Compound  Symmetry  Case  Functional  Remark  Result
MgO  -  interstitial nitrogen atom, -1 charge state, 1 × 10²⁰ defects per cm³, excluding phonon scattering by free carriers  HSE06 (partly with r²SCAN force constants) + T-matrix and Boltzmann transport  the same calculation in r2SCAN missed its lab check on dopants that give free carriers; the defect's scattering is probably a little low  κ<sub>ph</sub> at 300 K for a 20 nm phonon-boundary scattering length 15.5 W m-1 K-1; κ<sub>ph</sub> at 300 K for a 100 nm phonon-boundary scattering length 23.6 W m-1 K-1; κ<sub>ph</sub> at 300 K for a 1000 nm phonon-boundary scattering length 31.6 W m-1 K-1
wurtzite GaN  P63mc  interstitial O, charge +1, 1 unpaired electron, no free-carrier scattering, 1e20 defects/cm³, averaged over directions  PBEsol (partly with r²SCAN force constants) + T-matrix and Boltzmann transport  the same calculation in r2SCAN missed its lab check on dopants that give free carriers; the defect's scattering is probably a little low; leaves out scattering by the defect's spin or reorientation; from a small supercell, whose images affect the defect strongly  phonon thermal conductivity at 300 K including only the defect's force-constant perturbation and not its mass 129 W m-1 K-1
alpha-Al<sub>2</sub>O<sub>3</sub>  R-3c, #167  interstitial arsenic atom, charge state +3, free-carrier scattering neglected, defect concentration 1 × 10²⁰ cm⁻³, directionally averaged  r²SCAN + T-matrix and Boltzmann transport  this method missed its lab check on dopants that give free carriers; the defect's scattering is probably a little low  κ<sub>ph</sub> at 300 K for a 20 nm phonon-boundary scattering length 9.23 W m-1 K-1; κ<sub>ph</sub> at 300 K for a 100 nm phonon-boundary scattering length 13.9 W m-1 K-1; κ<sub>ph</sub> at 300 K for a 1000 nm phonon-boundary scattering length 20.7 W m-1 K-1
alpha-Ga<sub>2</sub>O<sub>3</sub>  R-3c, #167  nitrogen-on-oxygen substitution, -1 charge state, 1 × 10²⁰ defects per cm³, excluding phonon scattering by free carriers  r²SCAN + T-matrix and Boltzmann transport  this method missed its lab check on dopants that give free carriers; the defect's scattering is probably a little low  lattice thermal conductivity perpendicular to the c axis at 300 K 15.7 W m-1 K-1; phonon thermal conductivity parallel to the c-axis at T = 300 K 16.6 W m-1 K-1
wurtzite AlN  P63mc  Ag on Al's site, charge -2, no free-carrier scattering, 1e20 defects/cm³, averaged over directions  HSE06 (partly with r²SCAN force constants) + T-matrix and Boltzmann transport  the same calculation in r2SCAN missed its lab check on dopants that give free carriers; from a small supercell, whose images affect the defect strongly  lattice thermal conductivity at 300 K with defect scattering from the mass difference only 147 W m-1 K-1
rutile SnO<sub>2</sub>  -  nitrogen-on-oxygen substitution, charge state -1, free-carrier scattering neglected, defect concentration 1 × 10²⁰ cm⁻³, directionally averaged  PBEsol (partly with r²SCAN force constants) + T-matrix and Boltzmann transport  the same calculation in r2SCAN missed its lab check on dopants that give free carriers  lattice thermal conductivity at 300 K with defect scattering from the mass difference only 38.3 W m-1 K-1
wurtzite BeO  -  arsenic-on-oxygen substitution, charge state -1, free-carrier scattering neglected, defect concentration 1 × 10²⁰ cm⁻³, directionally averaged  PBEsol (partly with r²SCAN force constants) + T-matrix and Boltzmann transport  the same calculation in r2SCAN missed its lab check on dopants that give free carriers; the change in the bonds probably reaches beyond the atoms calculated  lattice thermal conductivity at 300 K with defect scattering from the mass difference only 188 W m-1 K-1
3C-SiC  -  vanadium-on-silicon substitution, +1 charge state, 1 × 10²⁰ defects per cm³, excluding phonon scattering by free carriers  HSE06 (partly with r²SCAN force constants) + T-matrix and Boltzmann transport  the same calculation in r2SCAN missed its lab check on dopants that give free carriers; may not be converged in the phonon mesh; from a small supercell, whose images affect the defect strongly  lattice thermal conductivity at 300 K with defect scattering from the mass difference only 364 W m-1 K-1
BN  F-43m  interstitial Ni, neutral  PBEsol (partly with r²SCAN force constants) + T-matrix and Boltzmann transport  the same calculation in r2SCAN missed its lab check; rough, as a distortion around the defect is nearly unstable  κ<sub>ph</sub> (T = 300 K, n<sub>def</sub> = 1 × 10¹⁷ cm⁻³) 862 W m-1 K-1; lattice thermal conductivity κ<sub>L</sub> (300 K, 1e18 defects/cm³) 816 W m-1 K-1; κ<sub>L</sub> at 300 K with 1 × 10¹⁹ defects/cm³ 588 W m-1 K-1; phonon thermal conductivity at 300 K and a defect density of 1 × 10²⁰ cm⁻³ 204 W m-1 K-1
cubic BAs  F-43m, #216  indium-on-boron substitution, N<sub>defect</sub> = 1E+20 cm-3, zero defect charge  HSE06 (partly with r²SCAN force constants) + T-matrix and Boltzmann transport  the same calculation in r2SCAN missed its lab check; from a small supercell, whose images affect the defect strongly  κ<sub>ph</sub> at 300 K for a 20 nm phonon-boundary scattering length 18.2 W m-1 K-1; κ<sub>ph</sub> at 300 K for a 100 nm phonon-boundary scattering length 45.3 W m-1 K-1; κ<sub>ph</sub> at 300 K for a 1000 nm phonon-boundary scattering length 81.4 W m-1 K-1
zinc-blende AlP  -  sodium-on-aluminum substitution, -2 charge state, 1 × 10²⁰ defects per cm³, excluding phonon scattering by free carriers  HSE06 (partly with r²SCAN force constants) + T-matrix and Boltzmann transport  the same calculation in r2SCAN missed its lab check on dopants that give free carriers; the defect's scattering is probably a little low  κ<sub>ph</sub> at 300 K for a 20 nm phonon-boundary scattering length 10.0 W m-1 K-1; κ<sub>ph</sub> at 300 K for a 100 nm phonon-boundary scattering length 18.9 W m-1 K-1; κ<sub>ph</sub> at 300 K for a 1000 nm phonon-boundary scattering length 30.5 W m-1 K-1
GaInZnO<sub>4</sub>  R3m, #160  hafnium-on-zinc substitution, ordered structure, +2 charge state, defect concentration 1×10²⁰ cm⁻³, electron-phonon scattering neglected  HSE06 (partly with r²SCAN force constants) + T-matrix and Boltzmann transport  the same calculation in r2SCAN missed its lab check on dopants that give free carriers; the defect's scattering is probably a little low; the real, disordered material conducts heat much less well  lattice thermal conductivity perpendicular to the c axis at 300 K 21.5 W m-1 K-1; phonon thermal conductivity parallel to the c-axis at T = 300 K 16.4 W m-1 K-1
beta-Si<sub>3</sub>N<sub>4</sub>  P6<sub>3</sub>/m, #176  gold-on-silicon substitution, charge state -3, off-center Au, phonon-carrier scattering neglected, directionally averaged  HSE06 (partly with r²SCAN force constants) + T-matrix and Boltzmann transport  the same calculation in r2SCAN missed its lab check on dopants that give free carriers; the defect's scattering is probably a little low; rough, as it's largely extrapolated to long waves; this method makes the pure crystal's conductivity far too high  k<sub>L</sub> (300 K, defect conc. 1e21 cm⁻³) 11.5 W m-1 K-1
bixbyite In<sub>2</sub>O<sub>3</sub>  -  gallium-on-indium substitution, neutral defect on the S<sub>6</sub> indium site  HSE06 (partly with r²SCAN force constants) + T-matrix and Boltzmann transport  the same calculation in r2SCAN missed its lab check  κ<sub>ph</sub> (T = 300 K, n<sub>def</sub> = 1 × 10¹⁷ cm⁻³) 12.8 W m-1 K-1; lattice thermal conductivity κ<sub>L</sub> (300 K, 1e18 defects/cm³) 12.8 W m-1 K-1; κ<sub>L</sub> at 300 K with 1 × 10¹⁹ defects/cm³ 12.7 W m-1 K-1; phonon thermal conductivity at 300 K and a defect density of 1 × 10²⁰ cm⁻³ 12.4 W m-1 K-1; k<sub>L</sub> (300 K, defect conc. 1e21 cm⁻³) 10.7 W m-1 K-1
zinc-blende BP  F-43m  H on P's site, neutral, H relaxed off the site, 1e20 defects/cm³  HSE06 (partly with r²SCAN force constants) + T-matrix and Boltzmann transport  the same calculation in r2SCAN missed its lab check; from a small supercell, whose images affect the defect strongly  κ<sub>ph</sub> at 300 K for a 20 nm phonon-boundary scattering length 24.8 W m-1 K-1; κ<sub>ph</sub> at 300 K for a 100 nm phonon-boundary scattering length 50.0 W m-1 K-1; κ<sub>ph</sub> at 300 K for a 1000 nm phonon-boundary scattering length 85.1 W m-1 K-1
rutile GeO<sub>2</sub>  -  arsenic-on-germanium substitution, charge state +1, free-carrier scattering neglected, defect concentration 1 × 10²⁰ cm⁻³, directionally averaged  PBEsol (partly with r²SCAN force constants) + T-matrix and Boltzmann transport  the same calculation in r2SCAN missed its lab check on dopants that give free carriers; the defect's scattering is probably a little low; the change in the bonds probably reaches beyond the atoms calculated  lattice thermal conductivity κ<sub>L</sub> at 300 K including only the force-constant perturbation of the defect 43.3 W m-1 K-1